Simulation summary

At the r2SCAN+rVV10 level, Ca3Pd2 (I4/mmm) shows a formation energy of -0.5 eV/atom. At the hybrid DFT (HSE06) level, rhombohedral Al₄C₃ shows a formation energy of -0.2 eV/atom. Experiment gives it a formation enthalpy of -215.5 kJ/mol (298 K).